Computed values

monoclinic hafnium oxide (No. 14), complex of a zirconium-on-hafnium substitution and a lanthanum-on-hafnium substitution (ZrHf–LaHf), charge 0, spin 1/2, about C1 symmetry, nucleus: Hf with 7 O at 2.02 to 2.46 Å, 2.04 Å from the atom with the most spin / PBEsol on HSE06 geometries (remark: the isotropic part lacks core polarization) / A_iso(¹⁷⁷Hf): -14.6 MHz / ¹⁷⁷Hf anisotropic hyperfine parameter b (A∥ = a + 2b): -0.68 MHz
α-quartz germanium dioxide, complex of a hafnium-on-germanium substitution and a hafnium-on-germanium substitution (HfGe–HfGe), charge +1, spin 1/2, about C1 symmetry, nucleus: Hf with 4 O at 1.91 to 2.09 Å, part of the defect, 2.09 Å from the atom with the most spin / PBEsol on HSE06 geometries (remark: a lower, rearranged state exists; the isotropic part lacks core polarization) / A_iso(¹⁷⁷Hf): -20.1 MHz / ¹⁷⁷Hf anisotropic hyperfine parameter b (A∥ = a + 2b): 4.36 MHz